DFT results

β-Si₃N₄ in P6₃/m, No. 176, initial space group P63/m | PBEsol | energy relative to the I-43d structure -83.98 meV/atom